First-principles data

Task: estimate the r²SCAN on HSE06 geometries result for the F_{i}-H_{i} complex in monoclinic hafnium(IV) oxide (space group P2_1/c) (charge -1, spin 1/2, about C1 symmetry, nucleus: O with 4 Hf at 2.14 to 2.27 Å, 2.15 Å from the atom with the most spin) (remark: this charge is never the stable one).
Answer: C_Q(¹⁷O) 0.30 MHz and Voronoi spin population of the atom 0.076 electrons

Task: estimate the r²SCAN on HSE06 geometries result for a vacancy of O next to a vacancy of O in α-quartz GeO2 (space group P3121) (charge +1, spin 1/2, about C1 symmetry, nucleus: O with 2 Ge at 1.73 to 1.78 Å, 1.78 Å from the atom with the most spin, the lower in isotropic coupling's size of 2 such) (remark: this charge is never the stable one).
Answer: C_Q(¹⁷O) -6.96 MHz and Voronoi spin population of the atom 0.086 electrons

Task: estimate the r²SCAN on HSE06 geometries result for the F_{i}-H_{i} complex in alpha-quartz silicon(IV) oxide (space group P3_221) (charge -1, spin 1/2, about C1 symmetry, nucleus: O with 2 Si at 1.57 to 1.68 Å, 2.43 Å from the atom with the most spin) (remark: this charge is never the stable one).
Answer: C_Q(¹⁷O) -5.05 MHz and Voronoi spin population of the atom 0.046 electrons

Q: What does r²SCAN on HSE06 geometries give for the F_{C}-O_{i} complex in 4H-carborundum (4H polytype, charge 0, spin 1/2, on the quasi-cubic site of C, about Cs symmetry, nucleus: O with 2 Si at 1.64 to 1.65 Å, part of the defect, 2.79 Å from the atom with the most spin) (remark: probably depends on the cell's size)?
A: The C_Q(¹⁷O) is -5.96 MHz and the Voronoi spin population of the atom is 0.021 electrons.